HfSiGe2O8 (P-1) | DFT (PBE) | computed band gap: 2.12 eV
cubic TaAu7 (Im-3m) | MACE-MPA-0 (machine-learned potential) (remark: without LO-TO splitting) | highest zone-center phonon frequency: 140 cm⁻¹